compound; case; method; remark; mean formation energy per adsorbate (10.9 per nm², against Al(s), CH4(g) and H2(g)) [eV]
an adlayer of Al(CH3) on Al-terminated D023-ZrAl3(110); 1.47 nm² cell; RPBE//rev-vdW-DF2; not checked against measurements; 1.02